Within r²SCAN ΔSCF on r²SCAN+rVV10 geometries, a surface W atom (bonded to O and 10 W, and to N of the adsorbate; 1.1 Å below the adsorbate-free surface's top heavy atom) beside the adsorbed product of the step NH3 → NH2* + H* (NH3 dissociates at a bond to H) on W(110), with half a layer of O in threefold hollows (2×1) (coverage 0.88 per nm²) (remark: its lab check passed, but had no case like this; the product may have lower forms) is found to have an E$_B$(W 4f7/2) (E$_F$ = 0, calibrated to one experimental line) of 31.70 eV, a W 4f7/2 binding energy shift relative to the substrate peak of 0.31 eV, an initial-state component of the W 4f7/2 binding energy shift with respect to the substrate line of 0.44 eV and a relaxation contribution to the W 4f7/2 chemical shift with respect to the substrate peak of -0.13 eV.